First-principles data

When the reaction O-H* + Hf(NMe2)4 → O-Hf(NMe2)3* + HNMe2 (Hf(NMe2)4 = tetrakis(dimethylamido)hafnium) at a full inhibitor layer of benzotriazole (bound by benzotriazole + OH* → C6H4N3* + H2O; 4.2 per nm²), less one molecule per cell, on amorphous HfO$_2$ with 6.7×10¹⁴ OH/cm² (1.19 nm² supercell) is calculated with rev-vdW-DF2//r²SCAN+rVV10 (remark: not checked against measurements; a surface atom is drawn up, over an unknown barrier; one patch of a glass that a learned potential made), the E(adsorbed products) − E(separated reactants) is 0.72 eV and the reaction energy from the separated reactants to the separated products is 0.01 eV.